DFT results

With TASK, we obtain for O vacancy near the amorphous HfO₂/amorphous In₃GaZn₂O₈ interface (distance from interface 1 into the amorphous In₃GaZn₂O₈: 1.2 Å) (remark: one site in one model; shallow levels aren't counted; the defect moves or rebonds away from this site; a lower structure may be missing) a preferred charge state for a Fermi level at the valence band top of amorphous In₃GaZn₂O₈ of 2 e and a defect charge state with the Fermi level at the conduction band edge of amorphous In₃GaZn₂O₈ of 0.00 e.
With HISS, we obtain for Al_In with added H near the a-Al₂O₃/a-In₃GaZn₂O₈ interface (distance from interface 1 into the amorphous In₃GaZn₂O₈: 6.6 Å) (remark: one site in one model; shallow levels aren't counted; includes a wider rearrangement of the stack) a preferred charge state for a Fermi level at the valence band top of amorphous In₃GaZn₂O₈ of 3 e and a defect charge state with the Fermi level at the conduction band edge of amorphous In₃GaZn₂O₈ of 1 e.